Calculated properties

crystal & case & functional & remark & result \\
\hline
Si(111), with one H on each top Si atom & etch step F2(g) → F (on a further Si) + F (on the site's own Si), with the surface's Si-Si (the named bond) and Si-Si parted (the first reaction of F2 near the Si-Si back bond of (*Si)2SiF2; once the site has reacted with 1 HF), 1.15 nm² cell & HSE06-D3(BJ)//r2SCAN+rVV10 with a ωB97M-V cluster correction & not checked against measurements & adsorption energy of the reactant in the initial state, negative when bound -0.07 eV \\
α-cristobalite SiO2(101) with 4.9 Q3 silanols (single Si-OH) per nm² & reaction Hf-O-H* + InMe3 → Hf-O-InMe2* + CH4 (next cycle's ligand exchange; following O-H* + HfCl4 → O-HfCl3* + HCl and then O-HfCl3* + H2O → O-HfCl2(OH)* + HCl and then O-HfCl2(OH)* + H2O → O-HfCl(OH)2* + HCl and then O-HfCl(OH)2* + H2O → O-Hf(OH)3* + HCl; the grafted Hf is bonded to one O and one OH of the surface), surface cell area 1.63 nm² & rev-vdW-DF2//r2SCAN+rVV10 & not checked against measurements & ΔE_ads before reaction (negative if bound) -0.72 eV; E_rxn (separated products vs. separated reactants) -1.42 eV; energy of reaction from isolated reactants to isolated products, at the best site identified -1.55 eV; reaction energy from separated reactants to adsorbed products, before desorption -1.52 eV; energy required to desorb the gaseous product 0.09 eV \\
otherwise hydrogen-covered silicon (110) surface & reaction GeH4(g) → GeH3* + H* (dissociative adsorption) at two bonded surface atoms (bare Ge and bare Ge), surface cell area 1.25 nm² & HSE06-D3(BJ)//r2SCAN+rVV10 with a CCSD(T) cluster correction & not checked against measurements & ΔE_ads before reaction (negative if bound) -0.35 eV; reaction energy ΔE, separated reactants → product -1.99 eV \\
Cl-terminated Ge(111) & reaction H(g) + Cl* → HCl(g) (abstraction by a radical) at a surface Ge atom, surface cell area 1.25 nm² & HSE06-D3(BJ)//r2SCAN+rVV10 with a ωB97M-V cluster correction & not checked against measurements & ΔE_ads before reaction (negative if bound) 0.02 eV; E_rxn (separated products vs. separated reactants) -0.93 eV; reaction energy from separated reactants to adsorbed products, before desorption -1.09 eV; energy required to desorb the gaseous product 0.16 eV \\